HSE06 gives Cd$_4$OS$_3$ (100) (Pmn2$_1$, No. 31) (top layer Cd$_2$OS, then Cd, from the bulk band edges) an electron affinity χ of 4.5 eV.

r²SCAN+rVV10 predicts that CuInSiTe$_4$ (100) (I$\bar{4}$, No. 82) (top layer a half-occupied layer of Te, then a half-occupied layer of Te and CuInSi, from the bulk band edges) has an electron affinity χ of 4.2 eV.

r²SCAN+rVV10 predicts that Ba(AsF$_6$)$_2$ (001) (P1, No. 1) (top layer F, then F and F, from the bulk band edges) has an electron affinity χ of 4.8 eV.

r²SCAN gives WSiO$_5$ (110) (C2/c, No. 15) (top layer Si, then 2 O, from the bulk band edges) an electron affinity χ of 5.5 eV.

HSE06 gives Cs$_3$AlAs$_2$ (001) (P2$_1$/c, No. 14) (top layer Cs, then Cs and As, from the bulk band edges) an electron affinity χ of 0.7 eV.

r²SCAN gives Mg$_6$Ge$_2$Si (013) (Immm, No. 71) (top layer 3 Mg, then Ge$_2$Si, from the bulk band edges) an electron affinity χ of 2.8 eV.

HSE06 predicts that AsS$_2$ (11$\bar{1}$) (P2$_1$, No. 4) (top layer S, then AsS, from the bulk band edges) has an electron affinity χ of 3.9 eV.

HSE06 predicts that the (110) surface of pseudocubic Si3P4 (P-43m) (ending in SiP2 over P, from the bulk band edges) has an electron affinity χ of 5.0 eV.

r²SCAN predicts that CuRhSiS$_4$ (101) (Imma, No. 74) (top layer Si, then Cu, from the bulk band edges) has an electron affinity χ of 4.2 eV.

r²SCAN predicts that a (100)-oriented surface of BaTaF7 (Pa-3, #205) (top layer F, then F, F (out of TaF), F, Ta (out of TaF) and F, from the bulk band edges) has an electron affinity χ of 4.5 eV.

r²SCAN+rVV10 gives NaBr·2H$_2$O (001) (P2$_1$/c, No. 14) (top layer Na, then H, from the bulk band edges) an electron affinity χ of 2.3 eV.

r²SCAN gives the (110) surface of Cu2GaAlS4 (I-4) (ending in CuAlS2 over CuGaS2, from the bulk band edges) an electron affinity χ of 3.8 eV.